amorphous HfO₂ surface with an OH density of 6.7 nm⁻², tetrakis(dimethylamido)hafnium adsorbed on a full inhibitor layer of FC6H4NH2 (bound by FC6H4NH2 + OH* → C6H5NF* + H2O; 3.3 per nm²), 1.19 nm² slab cell, gas phase at 10 Pa | transition-state theory on ωB97M-V//r²SCAN+rVV10 (remark: not checked against measurements; one patch of a glass that a learned potential made; with estimated vibrations) | base-10 logarithm of the equilibrium fractional coverage of the intact adsorbate at 250 °C, without reactions -7.0
TiN(100) (clean surface), reaction Ru(cymene)(chd) → Ru(chd)* + cymene* (Ru(cymene)(chd) = (1,3-cyclohexadiene)(p-cymene)ruthenium) at a full inhibitor layer of bis(dimethylamino)dimethylsilane (bound by SiMe2(NMe2)2 → SiC4H12N* + C2H6N*; 1.1 per nm²), in-plane cell area 1.78 nm² | optB88-vdW//r²SCAN+rVV10 (remark: not checked against measurements; from a constrained structure, not a true saddle; its electronic state is in doubt) | ΔE‡ relative to the separated reactants 4.05 eV | ETS − EIS, with the adsorbed state as initial state (IS) 5.07 eV